First-principles data

Crystal; Space group; System; Method; Remark; Result
4H-SiC; P63mc; lanthanum-on-silicon substitution (La_Si), Wyckoff 2a site, 4-fold coordinated by C, mean neighbour distance 1.88 Å; r2SCAN with HSE06 band edges; this method missed its lab check on levels; "zero phonon line (electron capture at charge 0) 1.84 eV; relaxation energy (electron capture at charge 0) 0.42 eV; mean phonon energy (electron capture at charge 0) 71 meV; lower bound on the Huang Rhys factor (electron capture at charge 0) 6.0; classical barrier to nonradiative capture (electron capture at charge 0) 1.19 eV; emission width at 300 K (electron capture at charge 0) 0.44 eV"
rhombohedral GaInZnO4; R3m; interstitial manganese atom (Mn_i); DFT-HSE06; "a lower state may be missing; the guest may have taken a host atom's site; this method missed its lab check on levels"; "zero phonon line (hole capture at charge +2) 1.57 eV; relaxation energy (hole capture at charge +2) 1.97 eV"
ferroelectric TaLiO3; R3c; aluminum-on-lithium substitution (Al_Li); DD-RSH-CAM; -; "zero phonon line (hole capture at charge +1) 5.91 eV; relaxation energy (hole capture at charge +1) 0.79 eV; mean phonon energy (hole capture at charge +1) 100 meV; lower bound on the Huang Rhys factor (hole capture at charge +1) 7.9; classical barrier to nonradiative capture (hole capture at charge +1) 8.36 eV; emission peak if radiative (hole capture at charge +1) 5.12 eV"
cubic Y2O3; Ia-3; Sb on Y's site, on the 8a site with 6 O neighbours at a mean 2.28 Å; r2SCAN with HSE06 band edges; -; "zero phonon line (electron capture at charge +1) 2.92 eV; relaxation energy (electron capture at charge +1) 1.19 eV; mean phonon energy (electron capture at charge +1) 55 meV; lower bound on the Huang Rhys factor (electron capture at charge +1) 21.6; classical barrier to nonradiative capture (electron capture at charge +1) 0.62 eV; emission width at 300 K (electron capture at charge +1) 0.68 eV"
MgO; -; interstitial chromium atom (Cr_i); r2SCAN with HSE06 band edges; "a lower state may be missing; an unsure finite-size correction"; "zero phonon line (electron capture at charge +3) 3.47 eV; relaxation energy (electron capture at charge +3) 1.83 eV; mean phonon energy (electron capture at charge +3) 70 meV; lower bound on the Huang Rhys factor (electron capture at charge +3) 26.3; classical barrier to nonradiative capture (electron capture at charge +3) 0.36 eV; emission width at 300 K (electron capture at charge +3) 0.90 eV"
InAl7N8; Cm; Ni on In's site, an ordered alloy; DD-RSH-CAM; this method missed its lab check on levels; "zero phonon line (electron capture at charge 0) 2.86 eV; relaxation energy (electron capture at charge 0) 0.81 eV; mean phonon energy (electron capture at charge 0) 89 meV; lower bound on the Huang Rhys factor (electron capture at charge 0) 9.1; classical barrier to nonradiative capture (electron capture at charge 0) 1.29 eV; emission peak if radiative (electron capture at charge 0) 2.04 eV"
HfZrO4; P21; Ti on Hf's site, an ordered alloy; DD-RSH-CAM; this method missed its lab check on levels; "zero phonon line (hole capture at charge -1) 4.16 eV; relaxation energy (hole capture at charge -1) 1.21 eV; mean phonon energy (hole capture at charge -1) 69 meV; lower bound on the Huang Rhys factor (hole capture at charge -1) 17.6; classical barrier to nonradiative capture (hole capture at charge -1) 1.79 eV; emission peak if radiative (hole capture at charge -1) 2.95 eV"
cubic Cu2O; Pn-3m; aluminum-on-copper substitution (Al_Cu); DFT-HSE06; -; "zero phonon line (hole capture at charge 0) 1.17 eV; relaxation energy (hole capture at charge 0) 0.15 eV; mean phonon energy (hole capture at charge 0) 55 meV; classical barrier to nonradiative capture (hole capture at charge 0) 1.67 eV; emission peak if radiative (hole capture at charge 0) 1.02 eV; emission width at 300 K (hole capture at charge 0) 0.24 eV"
rhombohedral TiZrPb2O6; R3m; interstitial phosphorus atom (P_i); r2SCAN with HSE06 band edges; a lower state may be missing; "zero phonon line (electron capture at charge +4) 2.28 eV; relaxation energy (electron capture at charge +4) 1.47 eV; emission width at 300 K (electron capture at charge +4) 0.70 eV"
orthorhombic Si2ON2; Cmc21; silver-on-silicon substitution (Ag_Si); r2SCAN with HSE06 band edges; -; "zero phonon line (electron capture at charge -1) 3.57 eV; relaxation energy (electron capture at charge -1) 0.61 eV; mean phonon energy (electron capture at charge -1) 101 meV; lower bound on the Huang Rhys factor (electron capture at charge -1) 6.0; classical barrier to nonradiative capture (electron capture at charge -1) 3.63 eV; emission width at 300 K (electron capture at charge -1) 0.59 eV"
cubic CaF2; Fm-3m; interstitial tantalum atom (Ta_i); DFT-HSE06; "a lower state may be missing; this method missed its lab check on levels"; "zero phonon line (electron capture at charge +4) 5.59 eV; relaxation energy (electron capture at charge +4) 2.46 eV; mean phonon energy (electron capture at charge +4) 46 meV; lower bound on the Huang Rhys factor (electron capture at charge +4) 53.3; classical barrier to nonradiative capture (electron capture at charge +4) 0.99 eV; emission peak if radiative (electron capture at charge +4) 3.13 eV"
tetragonal TiBaO3; P4mm; molybdenum-on-titanium substitution (Mo_Ti); DD-RSH-CAM; the perfect host is probably unstable at 0 K; "zero phonon line (hole capture at charge +1) 2.72 eV; relaxation energy (hole capture at charge +1) 1.29 eV; mean phonon energy (hole capture at charge +1) 79 meV; lower bound on the Huang Rhys factor (hole capture at charge +1) 16.4; classical barrier to nonradiative capture (hole capture at charge +1) 0.39 eV; emission peak if radiative (hole capture at charge +1) 1.43 eV"
t-ZrO2; -; iridium-on-zirconium substitution (Ir_Zr); DD-RSH-CAM; -; "zero phonon line (hole capture at charge -1) 3.77 eV; relaxation energy (hole capture at charge -1) 0.95 eV; mean phonon energy (hole capture at charge -1) 80 meV; lower bound on the Huang Rhys factor (hole capture at charge -1) 11.9; classical barrier to nonradiative capture (hole capture at charge -1) 2.10 eV; emission peak if radiative (hole capture at charge -1) 2.82 eV"
β-Si3N4; -; carbon-on-silicon substitution (C_Si); r2SCAN with HSE06 band edges; a charge may not be stable; "zero phonon line (hole capture at charge -1) 4.23 eV; relaxation energy (hole capture at charge -1) 1.43 eV; mean phonon energy (hole capture at charge -1) 66 meV; lower bound on the Huang Rhys factor (hole capture at charge -1) 21.6; classical barrier to nonradiative capture (hole capture at charge -1) 1.37 eV; emission width at 300 K (hole capture at charge -1) 0.78 eV"
AlAs; -; nickel-on-aluminum substitution (Ni_Al); r2SCAN with HSE06 band edges; this method missed its lab check on levels; "zero phonon line (electron capture at charge 0) 1.22 eV; relaxation energy (electron capture at charge 0) 0.21 eV; mean phonon energy (electron capture at charge 0) 34 meV; lower bound on the Huang Rhys factor (electron capture at charge 0) 6.2; classical barrier to nonradiative capture (electron capture at charge 0) 1.19 eV; emission width at 300 K (electron capture at charge 0) 0.26 eV"
Al2MgO4 spinel; Fd-3m; iron-on-magnesium substitution (Fe_Mg); DD-RSH-CAM; this method missed its lab check on levels; "zero phonon line (hole capture at charge 0) 5.05 eV; relaxation energy (hole capture at charge 0) 1.33 eV; mean phonon energy (hole capture at charge 0) 89 meV; lower bound on the Huang Rhys factor (hole capture at charge 0) 15.0; classical barrier to nonradiative capture (hole capture at charge 0) 2.60 eV; emission peak if radiative (hole capture at charge 0) 3.72 eV"
B-Ta2O5; C2/c; Ru on Ta's site; DFT-HSE06; -; "zero phonon line (electron capture at charge 0) 2.41 eV; relaxation energy (electron capture at charge 0) 0.79 eV; mean phonon energy (electron capture at charge 0) 90 meV; lower bound on the Huang Rhys factor (electron capture at charge 0) 8.8; classical barrier to nonradiative capture (electron capture at charge 0) 0.83 eV; emission peak if radiative (electron capture at charge 0) 1.62 eV"
α-AlF3; -; arsenic-on-fluorine substitution (As_F); DD-RSH-CAM; -; "zero phonon line (electron capture at charge +2) 7.78 eV; relaxation energy (electron capture at charge +2) 2.66 eV; mean phonon energy (electron capture at charge +2) 56 meV; lower bound on the Huang Rhys factor (electron capture at charge +2) 47.6; classical barrier to nonradiative capture (electron capture at charge +2) 2.47 eV; emission peak if radiative (electron capture at charge +2) 5.12 eV"
3R-MoS2; R3m; As on Mo's site; r2SCAN+rVV10 with HSE06 band edges; this method missed its lab check on levels; "zero phonon line (electron capture at charge 0) 1.13 eV; relaxation energy (electron capture at charge 0) 0.05 eV; emission width at 300 K (electron capture at charge 0) 0.12 eV"
cubic BN; F-43m; antimony-on-boron substitution (Sb_B); DD-RSH-CAM; -; "zero phonon line (hole capture at charge +1) 4.45 eV; relaxation energy (hole capture at charge +1) 1.01 eV; mean phonon energy (hole capture at charge +1) 109 meV; lower bound on the Huang Rhys factor (hole capture at charge +1) 9.3; classical barrier to nonradiative capture (hole capture at charge +1) 2.92 eV; emission peak if radiative (hole capture at charge +1) 3.44 eV"
tetragonal MgF2; -; phosphorus-on-fluorine substitution (P_F); r2SCAN with HSE06 band edges; an unsure finite-size correction; "zero phonon line (electron capture at charge +2) 4.83 eV; relaxation energy (electron capture at charge +2) 3.08 eV; emission width at 300 K (electron capture at charge +2) 1.08 eV"
hexagonal CdS; -; titanium-on-cadmium substitution (Ti_Cd); DD-RSH-CAM; this method missed its lab check on levels; "zero phonon line (electron capture at charge +2) 1.99 eV; relaxation energy (electron capture at charge +2) 0.64 eV; mean phonon energy (electron capture at charge +2) 44 meV; lower bound on the Huang Rhys factor (electron capture at charge +2) 14.6; classical barrier to nonradiative capture (electron capture at charge +2) 0.72 eV; emission peak if radiative (electron capture at charge +2) 1.35 eV"
B-Nb2O5; -; calcium-on-niobium substitution (Ca_Nb); DFT-HSE06; a charge may not be stable; "zero phonon line (electron capture at charge -2) 2.81 eV; relaxation energy (electron capture at charge -2) 1.86 eV; mean phonon energy (electron capture at charge -2) 57 meV; lower bound on the Huang Rhys factor (electron capture at charge -2) 32.6; classical barrier to nonradiative capture (electron capture at charge -2) 0.12 eV; emission peak if radiative (electron capture at charge -2) 0.95 eV"
wurtzite BeO; -; interstitial molybdenum atom (Mo_i); DD-RSH-CAM; "a lower state may be missing; this method missed its lab check on levels"; "zero phonon line (hole capture at charge +1) 6.19 eV; relaxation energy (hole capture at charge +1) 1.50 eV; mean phonon energy (hole capture at charge +1) 106 meV; lower bound on the Huang Rhys factor (hole capture at charge +1) 14.1; classical barrier to nonradiative capture (hole capture at charge +1) 3.67 eV; emission peak if radiative (hole capture at charge +1) 4.69 eV"